DFT results

[r2SCAN on HSE06 geometries] diamond (carbon), substitutional Ag atom (Ag_C), charge -2, spin 1/2, about Cs symmetry, nucleus: C with 3 C at 1.48 to 1.49 Å and 1 Ag at 1.91 Å, with the most spin: net spin on the atom (in its Voronoi cell) = 0.350 electrons
[r2SCAN+rVV10] BiSbTe3 (space group P2/m), Ir on Sb's site, an ordered alloy: distance from the Ir atom to its nearest neighbour, Te (charge 0) = 2.71 Å, displacement of the Ir atom from the lattice site (charge 0) = 0.26 Å
[HSE06 + one-dimensional multiphonon theory] β-trisilicon tetranitride (space group No. 176), Ti-Mg pair (Ti_Si–Mg_Si), total magnetic moment 1 μB for q = -1 and 0 μB for q = -2 (remark: from an extrapolated curve; near or past the s-wave limit, so it only shows fast capture; such values missed their lab check badly, and real capture can be far faster): direct multiphonon capture cross-section at 300 K (hole capture at charge -2) = 8.6e-14 cm², direct multiphonon capture cross-section at 150 K (hole capture at charge -2) = 1.6e-13 cm², direct multiphonon capture cross-section at 450 K (hole capture at charge -2) = 6.7e-14 cm², direct multiphonon capture coefficient at 300 K (hole capture at charge -2) = 1e-06 cm³/s, activation energy of the capture cross-section near 300 K (hole capture at charge -2) = -0.02 eV
[PBEsol on r2SCAN+rVV10 geometries] perovskite CaTiO3:Nd,Al (2 Nd_Ca + 2 Al_Ti per 8 f.u.), single quasirandom supercell, fully relaxed at zero pressure, Pm phase, pseudocubic lattice parameters a ≤ b ≤ c (remark: this method missed its lab check): optical permittivity along a = 5.72, optical permittivity along b = 5.62, optical permittivity along c = 5.69